formula; system; theory; average distance from each atom to its closest neighbor [Å]; distance between the top and bottom atomic planes of the slab [Å]; separation of the closest pair of atoms [Å]
Ag (111) surface; 16.4 Å thick film; GGA-PBEsol; 2.862; 14.03; 2.858